Calculated properties

[LDA] Tl2VCS in P-6m2, (11-20) surface, 5.1 Å film (remark: doubtful): total magnetic moment per atom = 0.2 Bohr magnetons per atom
[PBEsol] MgZn5O6 in C2: average distance between Zn and its 4 nearest neighbours = 1.976 angstrom
[PET-MAD-S 1.6 (machine-learned potential)] GeSc2Te4(100) in #119, 8.7 Å thin film: surface energy per unit area = 0.3 J/m2
[AM05] Fe5Mn in #164: mean density of states in a window of roughly ±0.4 eV centred on EF = 1.146 states/eV per atom, spin polarization ratio near the Fermi energy = 45.64 %, largest local magnetic moment (spin contribution) = 2.119 Bohr magnetons